First-principles data

formula	space group	system	method	remark	result
rhombohedral NiRuSi4	R-3m	at 7.5 GPa	DFT-PBE	-	average DOS within approximately ±0.2 eV of the Fermi level 0.342 states/eV per atom
rhombohedral Al3Pt2	R-3m	-	DFT-PBE	-	average DOS within approximately ±0.2 eV of the Fermi level 0.459 states/eV per atom
tetragonal Co3Fe3Ga2Ir2	P4mm	-	DFT-PBE	-	average DOS within approximately ±0.2 eV of the Fermi level 0.495 states/eV per atom; electron spin polarization in an energy window around E_F -33.51 %; highest spin magnetic moment among all atomic sites 2.945 μ_B
cubic BF4InSe	F-43m	-	DFT-PBE	doubtful	average DOS within approximately ±0.2 eV of the Fermi level 0.107 states/eV per atom
NaCl-type LaO	-	-	PW91	-	average DOS within approximately ±0.2 eV of the Fermi level 0.506 states/eV per atom; ⟨v_F⟩ 7.032 10⁵ m/s; G_H 66.74 GPa; Hill-averaged Young's modulus 169.9 GPa; second-order elastic constant C11 250.9 GPa; second-order elastic constant C12 61.66 GPa
orthorhombic MnNi2Pt	Pmm2	-2.4% biaxial strain in the (010) plane	DFT-PBEsol	-	average DOS within approximately ±0.2 eV of the Fermi level 0.968 states/eV per atom; electron spin polarization in an energy window around E_F 2.17 %; highest spin magnetic moment among all atomic sites 3.346 μ_B
orthorhombic Ag3CuNi2Sn2	Amm2	-	WC	doubtful	average DOS within approximately ±0.2 eV of the Fermi level 0.450 states/eV per atom
HfZrTiN3	P3m1	-	LAK	-	average DOS within approximately ±0.2 eV of the Fermi level 0.344 states/eV per atom
trigonal Hf2V	P-3m1	-1% biaxial strain in the (0001) plane	DFT (r2SCAN)	-	average DOS within approximately ±0.2 eV of the Fermi level 0.872 states/eV per atom
A7 Sb	-	-	LAK	doubtful: the k-mesh, or the interpolation on it, may be too coarse	average DOS within approximately ±0.2 eV of the Fermi level 0.052 states/eV per atom; Drude plasma energy ħω_p averaged over directions 1.989 eV; ω_p (basal plane) 2.173 eV; Drude ħω_p (c-axis component) 1.556 eV; direction-averaged ρλ 101.1 10⁻¹⁶ Ω m²; ρλ perpendicular to the c-axis 89.57 10⁻¹⁶ Ω m²
hexagonal AuInO2	P6_3/mmc	-	PBEsol+D3(BJ)	doubtful	average DOS within approximately ±0.2 eV of the Fermi level 0.064 states/eV per atom
rhombohedral ordered InP0.75As0.25	R-3m	-	DFT-PBEsol	-	average DOS within approximately ±0.2 eV of the Fermi level 0.494 states/eV per atom
trigonal FNTa	P3m1	-	rev-vdW-DF2	-	average DOS within approximately ±0.2 eV of the Fermi level 0.863 states/eV per atom; ⟨v_F⟩ 2.135 10⁵ m/s
tetragonal Nb2O6PbSr	P4/mmm	-	DFT-PBEsol	-	average DOS within approximately ±0.2 eV of the Fermi level 0.305 states/eV per atom
Cu3Au-type Pt3Sn	-	-	LDA (VWN)	-	average DOS within approximately ±0.2 eV of the Fermi level 0.297 states/eV per atom; ⟨v_F⟩ 3.085 10⁵ m/s
S2Ta	-	atomically thin sheet	DFT-PBEsol	-	average DOS within approximately ±0.2 eV of the Fermi level 0.487 states/eV per atom; average in-plane Young's modulus of the sheet 101.5 N/m
zinc-blende FeN	-	-	DFT-PBE	-	average DOS within approximately ±0.2 eV of the Fermi level 0.651 states/eV per atom; ⟨v_F⟩ 3.666 10⁵ m/s
trigonal C3Hf3PtSn	P3m1	at 6 GPa	AM05	-	average DOS within approximately ±0.2 eV of the Fermi level 0.248 states/eV per atom
RhCu2	P-3m1	-	DFT (r2SCAN)	-	average DOS within approximately ±0.2 eV of the Fermi level 0.787 states/eV per atom
tetragonal GePb3	P-4m2	-	DFT-PBEsol	-	average DOS within approximately ±0.2 eV of the Fermi level 0.321 states/eV per atom; ⟨v_F⟩ 6.020 10⁵ m/s
orthorhombic MoTa	Cmmm	-	DFT (r2SCAN)	-	average DOS within approximately ±0.2 eV of the Fermi level 0.691 states/eV per atom; ⟨v_F⟩ 6.818 10⁵ m/s
cubic PW	Fm-3m	-	WC	-	average DOS within approximately ±0.2 eV of the Fermi level 1.063 states/eV per atom; ⟨v_F⟩ 5.233 10⁵ m/s
SrCaRu2O6	I-42m	at 4 GPa	DFT-PBEsol	-	average DOS within approximately ±0.2 eV of the Fermi level 0.615 states/eV per atom; electron spin polarization in an energy window around E_F -18.52 %; highest spin magnetic moment among all atomic sites 0.791 μ_B
orthorhombic AsBrCaMn	Pmm2	-	DFT (r2SCAN)	not the ground state	average DOS within approximately ±0.2 eV of the Fermi level 0.064 states/eV per atom; electron spin polarization in an energy window around E_F 19.78 %; highest spin magnetic moment among all atomic sites 4.448 μ_B
monoclinic Au2CoSn	C2/m	at 0.5 GPa	DFT-PBE	doubtful: it relaxed to a cell whose proportions differ from the given one's by over 8%	average DOS within approximately ±0.2 eV of the Fermi level 0.985 states/eV per atom; ⟨v_F⟩ 2.850 10⁵ m/s; electron spin polarization in an energy window around E_F -71.13 %; highest spin magnetic moment among all atomic sites 1.889 μ_B
orthorhombic AlAsIn2N2	Imm2	-	DFT-PBEsol	-	average DOS within approximately ±0.2 eV of the Fermi level 0.037 states/eV per atom
cubic In2NaSr	Fm-3m	-2.4% uniaxial strain along [110]	DFT-PBE	-	average DOS within approximately ±0.2 eV of the Fermi level 0.524 states/eV per atom; ⟨v_F⟩ 7.609 10⁵ m/s; elastic strain energy 1.054 meV/atom; uniaxial stress σ (positive in tension) -0.364 GPa
monoclinic CoNi3Si4	Pm	+3% biaxial strain in the (010) plane, other dimensions held	optB88-vdW	-	average DOS within approximately ±0.2 eV of the Fermi level 0.285 states/eV per atom
trigonal MoSSe3Ti	P3m1	on the lattice of WMoSSe3	rev-vdW-DF2	-	average DOS within approximately ±0.2 eV of the Fermi level 0.236 states/eV per atom
trigonal CoFe2Mn	P3m1	-	DFT-PBE	-	average DOS within approximately ±0.2 eV of the Fermi level 1.322 states/eV per atom; ⟨v_F⟩ 2.633 10⁵ m/s; electron spin polarization in an energy window around E_F 3.15 %; highest spin magnetic moment among all atomic sites 1.271 μ_B; Drude plasma energy ħω_p averaged over directions 5.348 eV; ω_p (basal plane) 5.665 eV
ThSbTe	P4/nmm	-	DFT-PBEsol	-	average DOS within approximately ±0.2 eV of the Fermi level 0.491 states/eV per atom
orthorhombic TaW2	Fmmm	-2.4% biaxial strain in the (001) plane	DFT-PBE	-	average DOS within approximately ±0.2 eV of the Fermi level 0.449 states/eV per atom; ⟨v_F⟩ 7.593 10⁵ m/s; elastic strain energy 26.65 meV/atom; mean in-plane normal stress in the tension-positive convention -11.13 GPa